DFT results

Formula	Case	Theory	Remark	Solute segregation energy to the energetically preferred site from a substitutional site in bulk WSi₂ (negative if bound) [eV]
Cu substituting for Si at the (114)[1-10] symmetric tilt grain boundary in C11b WSi2	one solute atom per 0.82 nm²	DFT-PBEsol	not checked against measurements	-0.87